DFT-r2SCAN predicts that Cu₃AgCd₂Si₂S₄Te₄ (C2, monoclinic) has a unit cell dimension a of 8.388 angstrom, a lattice constant b of 11.13 angstrom, a c of 8.261 angstrom, a calculated density of 5.248 g/cm3, a mean nearest-neighbour (NN) spacing of 2.370 angstrom and a conventional-cell β of 91.03 degrees.
DFT-r2SCAN gives EuZnBi (P63/mmc) an average volume per atom of 27.2 Å^3/atom.
DFT-r2SCAN gives MnGe (Pm3̄m, cubic) (at the lattice parameters of MnSi) a Debye temperature Θ_D from the average sound velocity of 444.4 K.
SCAN predicts that Ti₂WSi₃C₆ (P3m1, trigonal) (remark: doubtful: it includes the strain energy of another functional's geometry) has an E_form of -0.07 eV atom⁻¹.
LMBJ gives Mg₂C₃ (Pnnm, orthorhombic) (-1% biaxial strain parallel to (001)) an electron band mass of 0.52 m0.
PET-OMAD-S+D3(BJ) (machine-learned potential) predicts that wolframite-type MgWO₄ (P2/c, monoclinic) (uniaxial strain ∥ [010]: -1%) has a strain energy E_s of 0.530 meV atom⁻¹ and a tension-positive uniaxial stress of -1.631 GPa.
DFT-HSE06 predicts that Zr₈Mo (I4/mmm, tetragonal) has a theoretical energy gap of 0.00 eV.
DFT-PBEsol gives Ba₂CuH₆ (I4/mmm, tetragonal) an E_form of -0.36 eV atom⁻¹.
PBEsol+DMFT predicts that CrCoPt₆ (P4mm, tetragonal) (+2% biaxial strain parallel to (001)) has a largest persistent d-electron local moment in the paramagnet of 3.452 μB and a largest instantaneous d-electron local moment of 3.716 μB.
DFT-HSE06 gives MnFeSi₂ (Fm3̄m, cubic) a theoretical energy gap of 0.00 eV.
mTASK predicts that Pb₃STe₂ (Immm, orthorhombic) ((010)-plane biaxial strain: +3%, cell clamped out of plane) has a directional harmonic mean hole mass ⟨1/m_h*⟩⁻¹ of 0.166 m0.
DFT-r2SCAN predicts that CrPt (Pmma) (-3% biaxial strain in the (001) plane) has a maximum first-shell bond length around platinum of 2.793 angstrom and a strain along the (001) plane normal of 2.063 %.
DFT-HSE06 predicts that CoSc₂O (R3̄m, rhombohedral) has a density of states within about 0.2 eV of the Fermi energy of 0.459 states/eV per atom and a mean Fermi velocity ⟨v_F⟩ of 4.436 10⁵ m/s.
MACE-MPA-0 (machine-learned potential) gives Ru₂RhNiAl₄ (P4mm, tetragonal) (remark: without LO-TO splitting) a highest phonon wavenumber at q = 0 (without LO–TO splitting) of 353 1/cm.
PET-MAD-S 1.6 (machine-learned potential) gives MgAl₂O₄ (Cmcm, orthorhombic) (+2.4% biaxial strain parallel to (001)) a strain energy E_s of 13.11 meV atom⁻¹ and a mean biaxial stress (tension positive) of 9.798 GPa.
r²SCAN+D3(BJ)-ATM+SOC gives C₆H₆In₂F₂S₄ (P1̄, triclinic) (1 GPa) an average volume per atom of 14.0 Å^3/atom.
HSE06+D3 gives O1-NiO₂ (+2.25% shear deformation between [112̄0] and [11̄00]) (remark: doubtful: the k-points may have missed a band edge, or a crossing of bands) a theoretical energy gap of 2.60 eV.
SevenNet-l3i5 (machine-learned potential) gives TiNiAl₃ (P3m1, trigonal) an elastic modulus C44 of 48.27 GPa, a Poisson's ratio (Hill) of 0.358, a longitudinal sound speed in the polycrystalline material of 5.898 km/s, a shear sound speed (polycrystalline) of 2.770 km/s and a Debye temperature Θ_D from the average sound velocity of 368.5 K.
When As2Te3 (monoclinic, C2/m) is measured, the density is 6.25 g/cm³. r²SCAN+D3(BJ) predicts that As₂Te₃ (Pnma, orthorhombic) has a calculated density of 5.766 g/cm3, a mean nearest-neighbour (NN) spacing of 2.704 angstrom, a unit cell dimension a of 14.21 angstrom, a lattice constant b of 3.986 angstrom, a c of 10.83 angstrom and an avg. 1NN shell distance (Te site) of 2.742 angstrom.
DFT-r2SCAN predicts that Ba2PbSn2O7 (I4/mmm) (at 10 GPa) has a theoretical direct gap E_g,dir of 3.920 eV.
DFT-HSE06 predicts that Cd3HgS2Te2 (R3m) has a theoretical direct gap E_g,dir of 0.490 eV and a directional harmonic mean hole mass ⟨1/m_h*⟩⁻¹ of 0.191 m0.
DFT-PBEsol gives IrTi₇ (P2/m, monoclinic) an E_form of -0.22 eV atom⁻¹.
DFT-r2SCAN predicts that a two-dimensional structure of TaSSe (uniaxial Δa/a_0 = +2%, with a the shortest lattice vector) has a theoretical energy gap of 0.00 eV.
DFT-HSE06 gives Ru2CuAl (P4/mmm) (remark: doubtful: it includes the strain energy of another functional's geometry) an E_form of -0.17 eV atom⁻¹.
SevenNet-0 (machine-learned potential) predicts that Ag₄PtCu₃ (C2/m, monoclinic) has an E_form of 0.07 eV atom⁻¹.
SevenNet-l3i5 (machine-learned potential) gives ZrRhGa (P6̄2m, hexagonal) a shear modulus (VRH average) of 21.93 GPa, a Young's modulus (Voigt–Reuss–Hill average) of 62.61 GPa, an elastic modulus C11 of 197.7 GPa, an elastic modulus C12 of 157.3 GPa, an elastic modulus C13 of 130.5 GPa and an elastic modulus C33 of 137.1 GPa.
rVV10 predicts that Sr2CdZnO2S2 (P3m1) (on the lattice of Ba2CdZnO2S2) has a theoretical direct gap E_g,dir of 1.514 eV.
DFT-PBEsol gives Y₄In₂O (P2₁/m, monoclinic) (-1% biaxial strain parallel to (001)) an average volume per atom of 25.1 Å^3/atom.
DFT-PBEsol gives MoS₃ (P4̄2₁m, tetragonal) a density of states within about 0.4 eV of the Fermi energy of 0.577 states/eV per atom.
WC gives Ti₂CuAl₂ (I4mm, tetragonal) (-1% biaxial strain parallel to (001)) a density of states within about 0.2 eV of the Fermi energy of 0.686 states/eV per atom.
MACE-MPA-0 (machine-learned potential) gives Y₂Mo₂O₇ pyrochlore (+1% biaxial strain parallel to (001)) a strain energy E_s of 2.346 meV atom⁻¹ and a mean biaxial stress (tension positive) of 2.890 GPa.
DFT-HSE06 gives Zn₃PbHg₂S₆ (P1, triclinic) an E_form of -0.60 eV atom⁻¹.